DFT results

[r2SCAN+U] FrMnF₃ (francium manganese fluoride) (R3̄m, #166): mean Bader charge (Fr) = 0.94 e, mean Bader charge (Mn) = 1.62 e, mean Bader charge (F) = -0.85 e
[r2SCAN meta-GGA] intermetallic Ta₂WMo₈ (C2/m, #12): mean Bader charge (Ta) = 0.47 e, mean Bader charge (W) = -0.14 e, mean Bader charge (Mo) = -0.10 e
[r2SCAN+U+rVV10] NaFe₂(SO₃)₂(OH)·H₂O (P1̄, #2): mean Bader charge (Na) = 0.90 e, mean Bader charge (Fe) = 1.53 e, mean Bader charge (H) = 0.62 e, mean Bader charge (S) = 2.60 e, mean Bader charge (O) = -1.38 e
[r2SCAN meta-GGA] Cr₄AuGaC₂ (chromium gold gallium carbide) (P6̄m2, #187): mean Bader charge (Cr) = 1.10 e, mean Bader charge (Au) = -0.76 e, mean Bader charge (Ga) = -0.47 e, mean Bader charge (C) = -1.59 e